rubidium sodium bismuth fluoride RbNaBiF$_6$ (P-31c); DFT-r2SCAN; field gradient Vzz (Rb): -1.25 ×10²¹ V/m²; field gradient's asymmetry (Rb): 0.00; quadrupole coupling size (Rb): 4.05 MHz; highest NQR line (Rb): 2.02 MHz; field gradient Vzz (Na): 0.36 ×10²¹ V/m²; field gradient's asymmetry (Na): 0.00
C$_{16}$H$_{14}$ClNO$_4$ (P-1); r²SCAN+rVV10; field gradient Vzz (N): -8.95 ×10²¹ V/m²; field gradient's asymmetry (N): 0.20; quadrupole coupling size (N): 4.43 MHz; highest NQR line (N): 3.54 MHz; field gradient Vzz (Cl): 35.4 ×10²¹ V/m²; field gradient's asymmetry (Cl): 0.27
AgNbO(SeO$_3$)$_2$ (Cmcm); r²SCAN+rVV10; hole mass (along b): 3.6 m_e; hole mass (along c): 4.7 m_e
Mn3Ru3ZnP4 (P-6m2); DFT-r2SCAN; largest spin moment within a sphere: 3.10 μB